Simulation summary

Within RPBE, Ga on Ge's site next to P on Ge's site in diamond-cubic Ge [Fd-3m] (at the measured lattice, charge 0, C3v symmetry, local vibrational mode: the highest of 2, 2-fold degenerate) is found to have a harmonic wavenumber for a supercell of 64 lattice sites with single-k-point sampling of 344 cm-1.